Calculated properties

r²SCAN predicts that Ti₂Si in P4/nmm, tetragonal has a formation energy per atom of -0.66 eV per atom.
HSEsol predicts that MgScTi in I4mm has a density of states within about 0.2 eV of the Fermi energy of 0.380 states/eV per atom and an average v_F of 4.651 10⁵ m/s.
M05 predicts that InAl2PAs2 in I-4m2 (-3% uniaxial strain along [110]) has a calculated minimum direct energy gap of 2.837 eV.
HSE06 gives MgCaS₂ in P4/mmm, tetragonal a calculated band gap E_g of 3.16 eV.
BLYP predicts that Ba2MgTe2Cl2 in I4/mmm has a formation energy per atom of -1.80 eV per atom.
r²SCAN predicts that Zn₂HgCd₅S₈ in P3m1, trigonal (cell parameters taken from Cd₅HgZn₂Se₈) has an average nearest-neighbour interatomic distance of 2.575 angstrom and an average S-site bond length (4 nearest neighbors) of 2.612 angstrom.
N12 gives Al₃As₂Sb in Imm2, orthorhombic a G_Hill of 38.41 GPa, an isotropic Young's modulus in the Voigt–Reuss–Hill (VRH) scheme of 96.79 GPa, a Hill-averaged Poisson ratio of 0.260, a Vickers hardness H_V from an empirical formula of 5.800 GPa and a longitudinal wave speed c_L in a polycrystal of 5.423 km s⁻¹.
r²SCAN gives Cd₃MgBa₂Ge₄ in C222, orthorhombic (biaxially strained by -0.5% in the (001) plane) a mean atomic volume of 24.8 Å3/atom.
HSE12 predicts that AuAg₂NaS₂ in C2/m, monoclinic has a highest Γ-point phonon frequency of the simulation cell of 349.4 cm^-1.
HSE06 predicts that hafnium monosulfide in P6₃/mmc, hexagonal (cell parameters taken from TiS) (remark: without LO-TO splitting) has a highest Γ-point phonon frequency of 459 cm^-1.
r²SCAN predicts that GaRbPH in P6₃mc, hexagonal has a D_calc of 3.617 g/cm^3, an average nearest-neighbour interatomic distance of 2.090 angstrom, a cell parameter a of 3.956 angstrom, a cell length c of 12.68 angstrom and a mean distance between the Ga site and its first-shell neighbors of 1.632 angstrom.
WC predicts that HgMgS₂ in P-4m2, tetragonal has a calculated band gap E_g of 1.01 eV.
r²SCAN predicts that Pd₃Co in P4/mmm, tetragonal (biaxially strained by +2% in the (001) plane) (remark: without LO-TO splitting) has a highest Γ-point phonon frequency of 235 cm^-1.
PET-MAD-S 1.6 (machine-learned potential) gives LiAuTe in F-43m a longitudinal wave speed c_L in a polycrystal of 3.141 km s⁻¹, a transverse sound velocity v_t of the polycrystalline aggregate of 1.502 km s⁻¹ and a Debye temperature from elastic constants of 178.2 K.
optB88-vdW predicts that RhNb in P4/mmm, tetragonal has a calculated band gap E_g of 0.00 eV. When it is measured, the band gap is 0 eV (L1_0, a metal, no gap).
r²SCAN predicts that GaB₄P₄Sb in Imm2, orthorhombic (remark: without LO-TO splitting) has a highest Γ-point phonon frequency of 735 cm^-1.